TaTiCN (R3m)
functional: LDA
density: 10.52 g/cm³
mean distance to the nearest neighbour: 2.138 Å
lattice constant a: 3.049 Å
lattice constant c: 14.98 Å
mean distance from the Ti site to its 6 nearest neighbours: 2.141 Å

Rb2MnNiF8 (P2_1/c)
functional: PBE+U
magnetic moment: 0.42 μB per atom

CrFeCl4 (Cm)
functional: rev-vdW-DF2
mean distance from the Cl site to its first shell of neighbours: 2.434 Å

ZrSeTe, two-dimensional crystal, +0.8% uniaxial strain in its plane, at right angles to a shortest lattice vector
functional: PBE
density of states within about 0.2 eV of the Fermi level: 0.259 states/eV per atom

Ga2PSb (P-4m2)
functional: r2SCAN+rVV10
volume: 24.0 Å³ per atom

CoNbS4, two-dimensional crystal, +1.5% uniaxial strain along a shortest lattice vector
functional: r²SCAN
electron affinity: 5.34 eV

As2STe2 (R3m)
functional: LDA
remark: doubtful: the gap is so narrow that the bands may be inverted
electron effective mass: 0.08 electron masses

B2 LaZn, -3% biaxial strain in the (111) plane, other dimensions held
functional: PET-OMAD-S (machine-learned potential)
remark: without LO-TO splitting
highest zone-center phonon: 142 cm⁻¹

Zr2NbRu3Si3 (Amm2), -3% uniaxial strain along [010]
functional: PBEsol
lattice constant a: 3.746 Å
lattice constant b: 10.88 Å
lattice constant c: 6.642 Å
density: 8.129 g/cm³
mean distance to the nearest neighbour: 2.526 Å
shortest distance from Zr to its first shell of neighbours: 2.725 Å

CaZnTe2 (R-3m)
functional: vdW-DF-cx
remark: without LO-TO splitting
highest zone-center phonon: 203 cm⁻¹

ordered Hf0.5Zr0.5N (P-6m2), +2.25% biaxial strain in the (10-10) plane
functional: vdW-DF-C09
volume: 12.1 Å³ per atom

GaAlB2N4 (Amm2), +2% uniaxial strain along [100]
functional: HSE06@PBE
theoretical band gap: 4.50 eV